Computed values

AuAlClBr$_3$ (space group #1) / HSE06+D3 / computed lowest direct band-gap energy E$_{dir}$: 4.670 eV